{"formula": "diamond cubic Si", "sg": "Fd-3m, no. 227", "case": "Hf interstitial, in the lowest form on its migration path", "xc": "r2SCAN", "remark": "this method missed its lab check", "minimum principal component of the elastic dipole tensor for q = 0 (positive = expansive) [eV]": 6.5, "intermediate principal elastic dipole component, charge 0 (sign convention: positive = expansive) [eV]": 6.8, "largest eigenvalue of the defect force-dipole tensor at charge 0 (positive when the defect expands the lattice) [eV]": 6.8}
{"formula": "zinc-blende GaAs", "sg": "F-43m", "case": "interstitial H next to interstitial H, in its lowest form at each charge", "xc": "r2SCAN", "minimum principal component of the elastic dipole tensor for q = 0 (positive = expansive) [eV]": 2.4, "intermediate principal elastic dipole component, charge 0 (sign convention: positive = expansive) [eV]": 3.0, "largest eigenvalue of the defect force-dipole tensor at charge 0 (positive when the defect expands the lattice) [eV]": 3.0}
{"formula": "tetragonal HfSiO₄", "sg": "I4₁/amd, no. 141", "case": "defect pair of the Si vacancy and P incorporated on the Si sublattice, in its lowest form at each charge", "xc": "HSE06", "remark": "the supercell may bias an open shell's anisotropy; not checked against measurements", "minimum principal component of the elastic dipole tensor for q = 0 (positive = expansive) [eV]": -8.5, "intermediate principal elastic dipole component, charge 0 (sign convention: positive = expansive) [eV]": 4.9, "largest eigenvalue of the defect force-dipole tensor at charge 0 (positive when the defect expands the lattice) [eV]": 9.7}
{"formula": "sinoite (Si₂N₂O)", "case": "Mn incorporated on the Si sublattice, in its lowest form at each charge", "xc": "HSE06", "remark": "the supercell may bias an open shell's anisotropy; not checked against measurements", "minimum principal component of the elastic dipole tensor for q = 0 (positive = expansive) [eV]": 0.7, "intermediate principal elastic dipole component, charge 0 (sign convention: positive = expansive) [eV]": 2.7, "largest eigenvalue of the defect force-dipole tensor at charge 0 (positive when the defect expands the lattice) [eV]": 8.5}
{"formula": "4H-SiC", "case": "defect pair of the C vacancy and N incorporated on the C sublattice, in the lowest form on its migration path", "xc": "r2SCAN", "remark": "a rival form or path lies close; not checked against measurements", "lowest eigenvalue of the elastic dipole tensor in charge state -1, with the Fermi level at the VBM (positive for lattice expansion) [eV]": -25.9, "second-largest principal value of the elastic dipole tensor Pij at q = -1 with the Fermi level at the valence band edge (positive sign for expansion) [eV]": 2.2, "highest principal component of the elastic dipole tensor, P_max (charge state -1, Fermi level at the valence band maximum, positive for expansion of the host) [eV]": 17.1}
{"formula": "monoclinic HfO₂", "case": "Mn interstitial, in the lowest form on its migration path", "xc": "r2SCAN", "remark": "the supercell may bias an open shell's anisotropy; not checked against measurements", "lowest eigenvalue of the elastic dipole tensor in charge state +2, with the Fermi level at the VBM (positive for lattice expansion) [eV]": 4.0, "second-largest principal value of the elastic dipole tensor Pij at q = +2 with the Fermi level at the valence band edge (positive sign for expansion) [eV]": 9.5, "highest principal component of the elastic dipole tensor, P_max (charge state +2, Fermi level at the valence band maximum, positive for expansion of the host) [eV]": 14.8}
{"formula": "diamond (C)", "case": "defect pair of a C self-interstitial and O on a lattice site, in its lowest form at each charge", "xc": "r2SCAN", "minimum principal component of the elastic dipole tensor for q = 0 (positive = expansive) [eV]": 7.2, "intermediate principal elastic dipole component, charge 0 (sign convention: positive = expansive) [eV]": 10.4, "largest eigenvalue of the defect force-dipole tensor at charge 0 (positive when the defect expands the lattice) [eV]": 67.1}
{"formula": "C54 TiSi2", "sg": "Fddd", "case": "Cr on Ti's site", "xc": "RPBE", "remark": "not checked against measurements", "algebraically smallest eigenvalue of Pij, the elastic dipole tensor (positive if the crystal expands) [eV]": -7.1, "second-largest principal component of the elastic dipole tensor (positive if the defect expands the lattice) [eV]": -6.5, "elastic dipole tensor, max. principal value (> 0 for expansion) [eV]": -5.5}
{"formula": "cubic W", "sg": "Im-3m, no. 229", "case": "O interstitial, in the lowest form on its migration path", "xc": "PBEsol", "remark": "this method missed its lab check", "algebraically smallest eigenvalue of Pij, the elastic dipole tensor (positive if the crystal expands) [eV]": 17.8, "second-largest principal component of the elastic dipole tensor (positive if the defect expands the lattice) [eV]": 19.1, "elastic dipole tensor, max. principal value (> 0 for expansion) [eV]": 19.1}
{"formula": "monoclinic Ga₂O₃", "case": "N incorporated on the O sublattice, in its lowest form at each charge", "xc": "DD-r²SCAN", "remark": "the supercell may bias an open shell's anisotropy; not checked against measurements", "minimum principal component of the elastic dipole tensor for q = 0 (positive = expansive) [eV]": 0.5, "intermediate principal elastic dipole component, charge 0 (sign convention: positive = expansive) [eV]": 3.3, "largest eigenvalue of the defect force-dipole tensor at charge 0 (positive when the defect expands the lattice) [eV]": 4.1}
{"formula": "alpha-Al₂O₃", "case": "Mg interstitial, in the lowest form on its migration path", "xc": "PBEsol", "remark": "not checked against measurements", "lowest eigenvalue of the elastic dipole tensor in charge state +2, with the Fermi level at the VBM (positive for lattice expansion) [eV]": 6.1, "second-largest principal value of the elastic dipole tensor Pij at q = +2 with the Fermi level at the valence band edge (positive sign for expansion) [eV]": 6.1, "highest principal component of the elastic dipole tensor, P_max (charge state +2, Fermi level at the valence band maximum, positive for expansion of the host) [eV]": 37.0}
{"formula": "w-AlN", "case": "defect pair of the N vacancy and C incorporated on the N sublattice, in the lowest form on its migration path", "xc": "r2SCAN", "remark": "a rival form or path lies close; not checked against measurements", "minimum principal component of the elastic dipole tensor for q = 0 (positive = expansive) [eV]": 1.3, "intermediate principal elastic dipole component, charge 0 (sign convention: positive = expansive) [eV]": 4.2, "largest eigenvalue of the defect force-dipole tensor at charge 0 (positive when the defect expands the lattice) [eV]": 5.8}
{"formula": "CuAu-I ordered InGaAs₂", "sg": "P-4m2, no. 115", "case": "Ga vacancy, an ordered alloy, in its lowest form at each charge", "xc": "DD-r²SCAN", "remark": "the spin is unsure; not checked against measurements", "lowest eigenvalue of the elastic dipole tensor in charge state -1, with the Fermi level at the VBM (positive for lattice expansion) [eV]": -5.6, "second-largest principal value of the elastic dipole tensor Pij at q = -1 with the Fermi level at the valence band edge (positive sign for expansion) [eV]": -5.2, "highest principal component of the elastic dipole tensor, P_max (charge state -1, Fermi level at the valence band maximum, positive for expansion of the host) [eV]": -2.1}
{"formula": "wurtzite GaN", "sg": "P63mc", "case": "Ti on Ga's site, in its lowest form at each charge", "xc": "HSE06", "remark": "not checked against measurements", "minimum principal component of the elastic dipole tensor for q = 0 (positive = expansive) [eV]": 2.5, "intermediate principal elastic dipole component, charge 0 (sign convention: positive = expansive) [eV]": 4.2, "largest eigenvalue of the defect force-dipole tensor at charge 0 (positive when the defect expands the lattice) [eV]": 6.2}
{"formula": "monoclinic HfZrO₄", "sg": "Pc, no. 7", "case": "defect pair of the Hf vacancy and W incorporated on the Hf sublattice, an ordered alloy, in its lowest form at each charge", "xc": "HSE06", "remark": "the supercell may bias an open shell's anisotropy; not checked against measurements", "lowest eigenvalue of the elastic dipole tensor in charge state -3, with the Fermi level at the VBM (positive for lattice expansion) [eV]": 1.0, "second-largest principal value of the elastic dipole tensor Pij at q = -3 with the Fermi level at the valence band edge (positive sign for expansion) [eV]": 11.0, "highest principal component of the elastic dipole tensor, P_max (charge state -3, Fermi level at the valence band maximum, positive for expansion of the host) [eV]": 12.5}
{"formula": "zinc-blende SiGe", "sg": "F-43m, no. 216", "case": "defect pair of an O interstitial and a F interstitial, an ordered alloy, in its lowest form at each charge", "xc": "DD-r²SCAN", "remark": "not checked against measurements", "lowest eigenvalue of the elastic dipole tensor in charge state -1, with the Fermi level at the VBM (positive for lattice expansion) [eV]": 2.5, "second-largest principal value of the elastic dipole tensor Pij at q = -1 with the Fermi level at the valence band edge (positive sign for expansion) [eV]": 4.8, "highest principal component of the elastic dipole tensor, P_max (charge state -1, Fermi level at the valence band maximum, positive for expansion of the host) [eV]": 17.8}
{"formula": "hexagonal La₂O₃", "sg": "P-3m1, no. 164", "case": "defect pair of a H interstitial and a H interstitial, in its lowest form at each charge", "xc": "HSE06", "remark": "not checked against measurements", "lowest eigenvalue of the elastic dipole tensor in charge state +2, with the Fermi level at the VBM (positive for lattice expansion) [eV]": 9.7, "second-largest principal value of the elastic dipole tensor Pij at q = +2 with the Fermi level at the valence band edge (positive sign for expansion) [eV]": 11.6, "highest principal component of the elastic dipole tensor, P_max (charge state +2, Fermi level at the valence band maximum, positive for expansion of the host) [eV]": 16.4}
{"formula": "wurtzite ZnO", "sg": "P63mc", "case": "Sn on Zn's site, in its lowest form at each charge", "xc": "DD-r²SCAN", "remark": "not checked against measurements", "lowest eigenvalue of the elastic dipole tensor in charge state +2, with the Fermi level at the VBM (positive for lattice expansion) [eV]": 8.8, "second-largest principal value of the elastic dipole tensor Pij at q = +2 with the Fermi level at the valence band edge (positive sign for expansion) [eV]": 13.0, "highest principal component of the elastic dipole tensor, P_max (charge state +2, Fermi level at the valence band maximum, positive for expansion of the host) [eV]": 13.0}
{"formula": "fluorite-type CoSi₂", "case": "defect pair of the Co vacancy and W incorporated on the Co sublattice, in the lowest form on its migration path", "xc": "r2SCAN", "remark": "not checked against measurements", "algebraically smallest eigenvalue of Pij, the elastic dipole tensor (positive if the crystal expands) [eV]": 5.2, "second-largest principal component of the elastic dipole tensor (positive if the defect expands the lattice) [eV]": 9.5, "elastic dipole tensor, max. principal value (> 0 for expansion) [eV]": 10.0}
{"formula": "MnP-type NiSi", "case": "Ga incorporated on the Si sublattice", "xc": "r2SCAN", "remark": "not checked against measurements", "algebraically smallest eigenvalue of Pij, the elastic dipole tensor (positive if the crystal expands) [eV]": 1.8, "second-largest principal component of the elastic dipole tensor (positive if the defect expands the lattice) [eV]": 2.2, "elastic dipole tensor, max. principal value (> 0 for expansion) [eV]": 3.4}
{"formula": "zinc-blende InP", "sg": "F-43m", "case": "Na on In's site, in its lowest form at each charge", "xc": "DD-r²SCAN", "lowest eigenvalue of the elastic dipole tensor in charge state -1, with the Fermi level at the VBM (positive for lattice expansion) [eV]": 1.1, "second-largest principal value of the elastic dipole tensor Pij at q = -1 with the Fermi level at the valence band edge (positive sign for expansion) [eV]": 4.4, "highest principal component of the elastic dipole tensor, P_max (charge state -1, Fermi level at the valence band maximum, positive for expansion of the host) [eV]": 4.4}
{"formula": "epsilon-CoSi", "case": "Mn incorporated on the Co sublattice", "xc": "PBEsol", "remark": "not checked against measurements", "algebraically smallest eigenvalue of Pij, the elastic dipole tensor (positive if the crystal expands) [eV]": 1.7, "second-largest principal component of the elastic dipole tensor (positive if the defect expands the lattice) [eV]": 2.9, "elastic dipole tensor, max. principal value (> 0 for expansion) [eV]": 2.9}
{"formula": "hcp Co", "sg": "P63/mmc", "case": "interstitial F, in the lowest form on its migration path", "xc": "RPBE", "remark": "a rival form or path lies close; this method missed its lab check", "algebraically smallest eigenvalue of Pij, the elastic dipole tensor (positive if the crystal expands) [eV]": 19.1, "second-largest principal component of the elastic dipole tensor (positive if the defect expands the lattice) [eV]": 19.1, "elastic dipole tensor, max. principal value (> 0 for expansion) [eV]": 23.2}
{"formula": "alpha-quartz SiO₂", "sg": "P3₂21, no. 154", "case": "F incorporated on the O sublattice, in its lowest form at each charge", "xc": "DD-r²SCAN", "remark": "not checked against measurements", "lowest eigenvalue of the elastic dipole tensor in charge state -1, with the Fermi level at the VBM (positive for lattice expansion) [eV]": -3.5, "second-largest principal value of the elastic dipole tensor Pij at q = -1 with the Fermi level at the valence band edge (positive sign for expansion) [eV]": -0.8, "highest principal component of the elastic dipole tensor, P_max (charge state -1, Fermi level at the valence band maximum, positive for expansion of the host) [eV]": 3.9}